Simulation summary

Within PBEsol, YBiOS₂ in No. 46 (remark: doubtful: the cell and its end members may not have kept one structure) is found to have an energy of mixing from Bi2OS2 and Y2OS2 in the Ibam structure of 0.413 meV/atom.

Within LDA, YBi3O2S4 in Cm (remark: doubtful: it includes the strain energy of another functional's geometry) is found to have an energy of mixing from Bi2OS2 and Y2OS2 in the Ibam structure of 3.027 meV/atom.